{"compound": "Sr3V2O8", "space_group": "R-3m", "system": "Nb substituting for Sr (10-fold site), 1 in 6", "method": "DD-r2SCANH", "cell spin magnetic moment [Bohr magnetons]": 3, "largest local spin magnetic moment μ_spin [Bohr magnetons]": 2.090}